When an O(Hf)2 dangling-bond defect near the a-HfO2/ML-MoS2 interface (1.4 Å into the amorphous HfO2 from interface 2, total charge +1, reaction: O-H + H on an anion → bare O + H2) is calculated with HSE06+D3(BJ) (remark: one path at one site in one model; not checked against measurements), the energy of the initial state relative to the neutral dangling bond alone, H2 in the gas and a hole at the valence edge of monolayer MoS2 is -5.63 eV.